{"compound": "LiFeTi2O6", "space_group": "R3", "method": "r²SCAN", "remark": "not the ground state", "hole effective mass (harmonic mean over directions) [m0]": 2.035, "highest spin moment of any atom [Bohr magnetons]": 4.017}
{"compound": "Ba2TiSnO6", "space_group": "Fm-3m", "method": "DFT-LDA", "formation energy per atom [eV atom⁻¹]": -3.0}
{"compound": "B2PAs", "space_group": "P-4m2", "system": "ε_biax = -1.5% in the (100) plane", "method": "optB86b-vdW", "volume per atom [Å³/atom]": 12}
{"compound": "hexagonal Pd2Ge", "space_group": "P-62m", "method": "BEEF-vdW", "volume per atom [Å³/atom]": 16}
{"compound": "AlBN2", "space_group": "Pmc21", "system": "at 2 GPa", "method": "HSE06+BSE", "binding energy of the first direct exciton [eV]": 0.392, "lowest dipole-allowed exciton energy [eV]": 5.737, "589 nm refractive index with excitonic contributions included": 2.199}
{"compound": "PtCo4Pd", "space_group": "P2/m", "method": "optB88-vdW", "theoretical band-gap energy [eV]": 0.0}
{"compound": "Rb2Zn2OSe2", "space_group": "C2/m", "method": "GGA-PBEsol", "hole effective mass (harmonic mean over directions) [m0]": 0.572, "shear modulus (VRH average) [GPa]": 18.55, "VRH-averaged elastic modulus E [GPa]": 46.31, "highest Γ-point phonon frequency of the simulation cell [cm^-1]": 636.2, "Poisson's ratio from the Hill-averaged bulk and shear moduli": 0.248, "longitudinal wave speed c_L in a polycrystal [km/s]": 3.391}
{"compound": "ordered In0.25Ga0.75P0.5Sb0.5", "space_group": "P-4m2", "method": "r²SCAN", "remark": "without LO-TO splitting", "highest phonon wavenumber at q = 0 (without LO–TO splitting) [cm^-1]": 333}
{"compound": "ordered Sn0.5Ge0.5AsSe", "space_group": "Pnna", "method": "DFT-LDA", "volume per atom [Å³/atom]": 26}
{"compound": "CaCu2Zn2", "space_group": "I4/mmm", "method": "OFR2", "volume per atom [Å³/atom]": 17}
{"compound": "GaB3N4", "space_group": "P-43m", "method": "BEEF-vdW", "hole effective mass (harmonic mean over directions) [m0]": 0.668, "shear modulus (VRH average) [GPa]": 231.3, "VRH-averaged elastic modulus E [GPa]": 549.7, "highest Γ-point phonon frequency of the simulation cell [cm^-1]": 1002, "formation energy referenced to the F-43m phases of GaN and BN [meV per atom]": 354.2, "Poisson's ratio from the Hill-averaged bulk and shear moduli": 0.188}
{"compound": "CsRbKBi", "space_group": "F-43m", "method": "PBEsol+D3", "volume per atom [Å³/atom]": 42}
{"compound": "ordered Mg0.5Cd0.25Zn0.25Te", "space_group": "Cm", "method": "r²SCAN", "electron effective mass [m0]": 0.17}
{"compound": "NbNiIrPt", "space_group": "Pmmm", "method": "HISS", "D(E) averaged from about 0.2 eV below to about 0.2 eV above E_F [states/eV per atom]": 0.222, "Fermi-surface average of v_F [10⁵ m/s]": 5.249}
{"compound": "TaGe", "space_group": "P-6m2", "method": "HSE", "volume per atom [Å³/atom]": 17}
{"compound": "Cs2MoOBr5", "space_group": "I4mm", "system": "ε_biax = +1.5% in the (001) plane", "method": "CHGNet 0.3.0 (machine-learned potential)", "volume per atom [Å³/atom]": 38}